First-principles data

According to HSE06, cubic double perovskite Sr$_2$AlSbO$_6$ has a theoretical band gap of 4.23 eV.
At the HSE06+D3 level, trigonal Bi$_2$Cu$_2$Se$_5$ in P-3m1 shows a theoretical band gap of 0.00 eV.
According to r²SCAN, orthorhombic Ba$_2$CuTiN$_3$ in Pmma has a theoretical band gap of 0.51 eV.
According to HSE06, orthorhombic SrLaTiMoO$_6$ in Pmmm has a theoretical band gap of 1.51 eV.
At the HSE06 level, triclinic NaTi$_2$Ge$_2$NOF$_{18}$ in P1 shows a theoretical band gap of 4.95 eV.
According to r²SCAN, orthorhombic Sr$_2$Ag$_2$O$_3$ in Pmmn has a theoretical band gap of 2.31 eV.
According to r²SCAN, hexagonal Fe$_{12}$BP$_5$ in P-62m has a theoretical band gap of 0.00 eV.
At the HSE06 level, orthorhombic Cs$_3$SI in Pnma shows a theoretical band gap of 2.74 eV.